trigonal Cs<sub>3</sub>SbAsI<sub>9</sub> (P3m1)
functional: PBE+D3(BJ)
remark: doubtful: it includes the strain energy of another functional's geometry
ΔH<sub>mix</sub> relative to Cs<sub>3</sub>Sb<sub>2</sub>I<sub>9</sub> (P-3m1) and Cs<sub>3</sub>As<sub>2</sub>I<sub>9</sub> (P-3m1): -1.018 meV/atom

orthorhombic NiGe, (010) face, t<sub>film</sub> = 6.9 Å
functional: PET-OMat-S (machine-learned potential)
surface energy: 1.36 J/m2

alpha-AgF<sub>2</sub>, atomically thin sheet, 2-layer
functional: r²SCAN+rVV10
work function φ: 7.11 eV

trigonal W<sub>2</sub>Mo (P-3m1), (10-10) face, t<sub>film</sub> = 3.8 Å
functional: EAM (force field)
surface energy: 3.02 J/m2